With PET-OMat-S (machine-learned potential), we obtain for Mo4W2NbTa (No. 10) a Voigt–Reuss–Hill shear modulus of 97.46 GPa, a VRH-averaged elastic modulus E of 258.3 GPa, a highest zone-center phonon frequency of the computed cell of 256.4 cm^-1, a ΔH_mix relative to TaNb3Mo4 (P2/m) and TaW3Mo4 (P2/m) of -13.74 meV/atom, a Hill-averaged Poisson ratio of 0.325 and a longitudinal sound velocity v_l (polycrystalline) of 5.387 km s⁻¹.